gas-phase dissociation TaCl3(OiPr)⁺ → TaCl2(OiPr)⁺ + Cl by ωB97M-V//ωB97X-D3(BJ) (remark: not checked against measurements) -> ΔE_diss(0 K) 4.71 eV
bare α-Al2O3(0001), reaction Al* + BCl3(g) → [1 B in Al's place]* + AlCl3(g) at a top Al atom (originally bonded to 3 O), 1.37 nm² cell by r²SCAN+rVV10 (remark: not checked against measurements) -> reaction energy for the conversion step -1.60 eV
sinoite (disilicon dinitride oxide), Al–H complex (Al(Si)–H(i)), charge -1, spin 1/2, about C1 symmetry, nucleus: Si with 1 O at 1.64 Å and 3 N at 1.68 to 1.74 Å, 3.1 Å from the atom with the most spin by PBEsol on HSE06 geometries (remark: this charge is never the stable one; the isotropic part lacks core polarization) -> isotropic HFCC of ²⁹Si 1.30 MHz, axial component b of the ²⁹Si hyperfine tensor (A∥ = a + 2b) -0.58 MHz
amorphous In-Ga oxide (In:Ga = 2:1), O atom (bonded to 4 In; 3.10 Å from the defect) at interstitial H (charge -1; as H on metal; nearest metals In at 1.9 Å, In at 1.9 Å, In at 2.8 Å, In at 3.0 Å and In at 3.3 Å) by r²SCAN (remark: not checked against measurements; a learned potential made the glass; usually not the lowest form at this charge; includes a lasting rearrangement of the glass; without the cell's charged background, about 0.2 eV higher per unit of positive charge; with the core hole its sign may differ) -> initial-state O 1s core-level shift (CLS) from the mean O binding energy in the defect-free film 0.18 eV, initial-state O 1s core-level binding energy shift relative to the same atom in the defect-free structure 0.04 eV
polar Pca2_1 ZrO2(001) slab between the N faces of two WN(0001) electrodes shorted together, tFE = 8 cation layers, WN (NiAs type) strained to the FE, abrupt interfaces, single domain, P referenced to Fm-3m fluorite by TASK on r²SCAN+rVV10 geometries (remark: the same calculation in r2SCAN+rVV10 missed its lab check; the electrode is strained by up to 6.8%; an electrode reconstructed; includes any change in the interface's bonding) -> Φn(P away from electrode) − Φn(P toward electrode) -1.81 eV
gas-phase reaction Ti(CH3)2Cp2 → Ti(CH3)2Cp + Cp by a collision-limit estimate on PBE0-D3(BJ) with Lindemann falloff (remark: not checked against measurements) -> common logarithm of an upper bound to k in s⁻¹ at 300 °C, N2 bath gas at 100 Pa -5.4
gas-phase reaction CF2CCHC(CF2)OH → CF2CCHC(CF2)O + H by RPBE//PBE0-D3(BJ) -> reaction enthalpy at 298 K 305.8 kJ mol⁻¹
one W atom on free-standing pristine monolayer InSe, at the transition state for passing through by r²SCAN+rVV10 -> perpendicular distance from the mid-plane of the sheet 3.85 Å, QB(W) 0.44 e, μ_W (Hirshfeld) 4.19 Bohr magnetons, net spin moment 6 Bohr magnetons, shortest W-Se distance 2.61 Å, shortest W-In distance 3.04 Å
aqueous cleavage of the Sn-O bond of Sn(OH)3-OZn(OH)(H2O)2 (a cluster model of an oxide of In, Ga, Zn or Sn, such as IGZO or ITO) by H2O2 (keeping its O-O bond), with 3 extra explicit water molecules and 1 M etchant, route where the new group first attaches to the metal by r²SCAN-D4/SMD//B3LYP-D4 (remark: this method missed its lab check; the change with temperature is unreliable; another path, with a much lower barrier, may be taken instead; the metal has fewer neighbors than in many solids, so may react far more easily than its film; the metal may hold too few waters; ωB97M-V's barriers on metals are below measured ones; forms with a further bridge, which can be much lower, were left out) -> base-10 logarithm of the per-bond Eyring rate in s⁻¹ at 80 °C and an etchant concentration of 1 mol L⁻¹ 4.2
Mg-doped polar orthorhombic ZrO2 (Pca2₁) with Mg on 6.25% of cation sites and charge-compensating vacancies on 3.12% of O sites, zero stress, one Zr30Mg2O62 SQS supercell, coherent switching path through the t-phase by r²SCAN+rVV10 (remark: not checked against measurements) -> ferroelectric switching barrier 11.7 meV per formula unit, energy of the switched state relative to the initial state, with the dopant sites unchanged 0.4 meV per formula unit, spontaneous polarization Ps (half the switched charge along c) 43.9 μC/cm²
4-layer stack of H-MoTe2 in AbA CaC AcA CaC stacking, site order: bottom to top, uppercase = anion by optB86b-vdW (remark: not checked against measurements) -> E_VBM − E_vac (top side) -4.949 eV, CB edge position vs. top vacuum level -4.119 eV
MoO2Cl2 on Si-terminated tetragonal MoSi2(112) at an initial Si adatom coverage of 16.9 × 10¹⁴ cm⁻², supercell area of 1.24 nm² by rev-vdW-DF2 (remark: this method missed its lab check on clean surfaces; the surface itself rearranges; the layer rearranges into a lower form than its reference; an adsorbed state may be short-lived; the layer has a lower arrangement that the search missed) -> change in E_ads with respect to the pristine surface (positive = less strongly bound) 0.67 eV
the reactant complex of the gas-phase abstraction TaI5 + SiCl3 → TaI4 + SiCl3I, doublet by PBE0-D3(BJ)//ωB97X-D3(BJ) (remark: not checked against measurements; strong spin-orbit coupling is left out) -> enthalpy relative to the separated reactants at 298 K -15.5 kJ mol⁻¹
quartz (silicon(IV) oxide) (No. 154), B–S complex (B(Si)–S(O)), charge +2, C1 symmetry, local vibrational mode: the highest of 2 by r²SCAN -> mode kinetic energy fraction on the defect B 0.64, fraction of the mode's kinetic energy on one O atom 1.33 Å from the defect B atom 0.19, fraction of the mode's kinetic energy on one O atom 1.34 Å from the defect B atom 0.12, angle between the c axis and the displacement of the defect B atom 59 degrees
4H-SiC (P63mc), interstitial N, 4H polytype, charge +1, C1 but nearly Cs symmetry, local vibrational mode: the highest of 3, mainly a stretch of C-N by PBEsol at r²SCAN's lattice -> harmonic frequency 1404 cm⁻¹
TiSi2 (Cmcm), C on Si's site, the 4c Si site whose nearest neighbor is Si at 2.51 Å by r²SCAN + defect scattering theory (remark: not checked against measurements; another form has nearly the same energy) -> direction-averaged residual resistivity per atomic percent in the dilute limit 17.8 μΩ cm per at.%, residual resistivity increase per at.% of defects along [100], dilute limit 9.87 μΩ cm per at.%, dρ_0,b/dc (c → 0) 34.1 μΩ cm per at.%, Δρ0,c per at.% in the dilute limit 9.27 μΩ cm per at.%
amorphous In-Ga-Zn oxide (In:Ga:Zn = 3:1:1), O atom (bonded to 1 In and 3 Zn; 2.65 Å from the defect) at interstitial H (charge -1; as H on metal; nearest metals In at 1.9 Å, In at 1.9 Å, Ga at 2.7 Å, Zn at 3.0 Å and Zn at 3.0 Å) by r²SCAN (remark: such values missed their lab check; a learned potential made the glass; usually not the lowest form at this charge; includes a lasting rearrangement of the glass) -> C_Q(¹⁷O) 2.75 MHz, η (EFG) 0.70
wurtzite GaN with Be on 25% of the cation sites and Hf on 25% of the cation sites, stress-free, one quasi-random Ga24Be12Hf12N48 cell, single domain by GGA-PBEsol (remark: not checked against measurements) -> elastic stiffness C11 261 GPa, elastic stiffness C12 133 GPa, elastic stiffness C13 117 GPa, elastic stiffness C33 242 GPa, elastic stiffness C44 84 GPa
ZnO:F (P6₃mc) with [F] = 5.9×10²⁰ cm⁻³ (1.39% of O sites), periodic neutral impurities, r2SCAN lattice of the undoped host by r²SCAN (remark: the same calculation in HSE06 missed its lab check) -> relative shift in the optical (conductivity) effective mass caused by the spin–orbit interaction (undoped host, rigid-band model, matched electron concentration) 0.0 %
clean molybdenum (110) surface, reaction Mo(PhEt)2 → Mo(PhEt)* + PhEt* (Mo(PhEt)2 = bis(ethylbenzene)molybdenum) at a full inhibitor layer of ethanol (bound by EtOH → C2H5O* + ½ H2; 5.9 per nm²), 10 Pa gas pressure, 1.54 nm² cell by transition-state theory on rev-vdW-DF2//r²SCAN+rVV10 (remark: not checked against measurements; from a constrained structure, not a true saddle; the inhibitors move aside, over an unknown barrier; the top may be a constrained point on the way into the layer; with estimated vibrations) -> log10 of the surface reaction rate constant relative to the adsorbed state, k in s⁻¹, T = 250 °C -24.8
β-Si3N4(0001) with surface densities of 6.0 nm⁻² for NH2 and 6.0 nm⁻² for NH, band of the symmetric N-H stretch of hydrogen-bonded NH2 bonded to two Si (one mode per cell) at the reacting site after the step N-MoF5* + NH3 → N-MoF4(NH2)* + HF (earlier: MoF6 binds at N-H and loses F as HF; one surface proton had also moved), 1.5 nm² surface cell by GGA-PBEsol (remark: the product may have lower forms) -> mean length of the bonds involved in the stretch 1.068 Å
the reaction SiH3* → SiH2* + H* on Sc/Si-terminated ScSi(010) (axes c < a < b) by harmonic transition-state theory on optB88-vdW//rev-vdW-DF2 (remark: the same calculation in rev-vdW-DF2 missed its lab check on barriers; the program warned about an electronic state) -> lg(k_rev/s⁻¹) at 300 °C, site-normalised, unit coverages 9.1
2H-WSe2 (space group P63/mmc) doped with 2.0×10²¹ cm⁻³ nitrogen occupying 6.25% of the selenium sites, layered bulk, periodic dopants (q = 0), undoped r2SCAN+rVV10 cell, w/o SOC by HSE06 on r²SCAN+rVV10 geometries (remark: not checked against measurements) -> calculated forbidden energy gap of the dopant-free host 1.496 eV
tellurium-doped o-HfO2 (Pbcn), dopant content 6.25% of cation sites, fully relaxed, single Hf30Te2O64 SQS by GGA-PBEsol (remark: not checked against measurements) -> calculated band-gap energy (counting any defect levels) 3.44 eV
a (111) superlattice of perovskite SrTiO3 and SrZrO3, 1 and 3 cation planes in turn, stress-free, space group P21/c, pseudocubic axes a ≤ b ≤ c by DFT-LDA (remark: the same calculation in r2SCAN+rVV10 missed its lab check; omits the quantum motion that keeps real SrTiO3 non-polar) -> soft-mode wavenumber along a 119 cm⁻¹, soft-mode wavenumber along b 149 cm⁻¹, soft-mode frequency along the c axis 149 cm⁻¹, ratio of the soft-mode dielectric strength to the ionic permittivity along a 0.30, Δε_soft/ε_ion along b 0.12, c-axis soft-mode contribution normalized to the c-axis ionic dielectric constant 0.12
gaseous SeCl(NMe2), name: chloro(dimethylamido)selenium by ωB97M-V without VV10//ωB97X-D3(BJ) (remark: not checked against measurements) -> mean static electronic polarisability 11.7 Å3
isolated O atom on suspended pristine monolayer h-BN by r²SCAN+rVV10 (remark: r2SCAN+rVV10 missed the one such barrier measured; bonds of the sheet break open) -> transition-state energy ETS for penetration (isolated-atom reference) 2.16 eV, energy relative to ½ O2 (at the transition state for passing through) 4.97 eV
aqueous conversion of [TaO(C4H5O4)(OH)2(H2O)2] (distorted octahedral, singlet, ligand bound by 1 carboxyl O, protonated at carboxyl O) to [Ta(C4H5O4)(OH)4] (octahedral, singlet, ligand bound by 2 carboxyl O, protonated at carboxyl O), balanced by liquid water; ligand, in any protonation state: succinate by PBE0-D3(BJ)/SMD//B3LYP-D4 with no outer waters (remark: not checked against measurements) -> Gibbs energy change under standard-state conditions at 25 °C 6.1 kJ mol⁻¹
O-deficient t-Hf0.75Zr0.25O2 (P42/nmc) with 1.56% of O sites vacant and uncompensated, fully relaxed, single Hf24Zr8O63 SQS by r²SCAN+rVV10 -> cell volume normalised by the number of cation sites 33.04 Å3
substitutional N at the O site in amorphous InGaZnO4 quenched at 270 K/ps, O site coordinated by one Ga (1.84 Å), two Zn (2.05, 2.18 Å) and one In (2.14 Å) in the pristine host, Fermi level at CBM, relative to ½N2 and ½O2 by DD-PBE0 (remark: a learned potential made the glass; not checked against measurements, and a related check on crystals missed; one site in one model) -> E^f (q = +1) 6.76 eV, E^f (q = -1) 3.40 eV
aqueous cleavage of the Si-H bond of SiH(SiH3)2-H (a cluster model of silicon) by water (helped by F⁻), associative pathway, 3 additional explicit waters, etchant concentration 1 mol/L by ωB97M-V/C-PCM//B3LYP-D4 (remark: this method missed its lab check) -> ΔG‡(25 °C, largest rise from reactants or any earlier minimum) 112.6 kJ mol⁻¹, base-10 logarithm of the per-bond Eyring rate in s⁻¹ at 25 °C and an etchant concentration of 1 mol L⁻¹ -6.9
gas-phase reaction Rh2Cl2(PF3)4 → Rh2Cl2(PF3)3 + PF3 by a collision-limit estimate on ωB97M-V//PBE0-D3(BJ) with Lindemann falloff (remark: not checked against measurements) -> common logarithm of an upper bound to k in s⁻¹ at 300 °C, N2 bath gas at 100 Pa 1.2